DFT results

At the DFT (PBE) level, Nb₂CN (No. 44) (biaxial ε_∥ = +1%, (001) plane) shows a density of states N(E) averaged over approximately E_F ± 0.2 eV of 0.536 states/eV per atom, a mean magnitude of the group velocity on the Fermi surface of 3.299 10⁵ m/s, an elastic strain energy of 4.422 meV atom⁻¹ and a mean biaxial stress (tension positive) of 6.358 GPa.

According to PET-OMat-S (machine-learned potential), BiSbTe4 (P-6m2) (remark: doubtful: it includes the strain energy of another functional's geometry) has a ΔH_f of 0.08 eV per atom.